DFT results

- LiSrPdAs2 (I-4m2): DFT (r2SCAN) CIELAB lightness L* 67, CIELAB red-green coordinate a* -1, colour coordinate b* -4, chroma C* 5